DFT results

Ge2Si3 in C2/m, monoclinic, In on the Ge site (next to 3 Ge and 1 Si), sublattice concentration 1/12 by GGA-PBEsol => energy of substitution 0.86 eV
TiVO4 in Pc, monoclinic by PET-OMat-S (machine-learned potential) => cell volume per atom 10.6 Å^3/atom
HgAl2S4 in P-42m, tetragonal, Cl on the S site, dopant: Cl, 25% by r2SCAN meta-GGA => calculated widest band gap in the vicinity of the Fermi level 1.344 eV, calculated energy separation between the highest filled and lowest empty states 0.000 eV
alpha-quartz SiO2 in P3121, (10-10) surface, 5.7 Å film by HSE06+D3(BJ) => electron affinity (EA) 4.72 eV; vs measured: SiO2 (amorphous): electron affinity = 0.9 eV (298 K)